| Compound | Symmetry | Case | Theory | Ionization energy [eV] |
|---|---|---|---|---|
| magnesium metasilicate (001) | C2/m | 11.0 Å thick layer | GGA-PBEsol | 6.13 |
| aluminum phosphide | - | thin (110)-oriented layer, slab thickness of about 12 Å | HSE06@PBE | 6.21 |
| SnSSe | P2₁/m | free-standing 2D crystal, 1L | HSE06+D3(BJ) | 6.68 |
| silicon disulfide | P4₂/nmc | free-standing 2D crystal, thickness of 3 layers | HSE06@PBE | 6.26 |